diamond cubic Si [Fd-3m], Cd on Si's site, charge 0, spin 1, about C3v symmetry, nucleus: Cd with 4 Si at 2.47 to 2.58 Å, part of the defect, 2.57 Å from the atom with the most spin / HSE06 hybrid DFT (remark: the ground state is unsure; the isotropic part lacks core polarization) / principal ¹¹¹Cd hyperfine value (smallest in size) 127 MHz / principal ¹¹¹Cd hyperfine value (middle in size) 127 MHz / principal ¹¹¹Cd hyperfine value (largest in size) 237 MHz